With r2SCAN, we obtain for diffusion of interstitial He in Ti<sub>2</sub>AlC (P6<sub>3</sub>/mmc) (highest saddle point along the three-dimensional migration path, He adjacent to 2 Ti and 2 C) a He Bader charge of -0.13 e and a helium atomic volume V from Bader partitioning of 3.1 Å³.
Calculations on He at a vacancy trap site in Pt (platinum) (Fm-3m) (nearest neighbors of He: 12 Pt) with r2SCAN (remark: run without spin, though r2SCAN would give the crystal moments) yield a He Bader charge of -0.07 e and a helium atomic volume V from Bader partitioning of 5.2 Å³.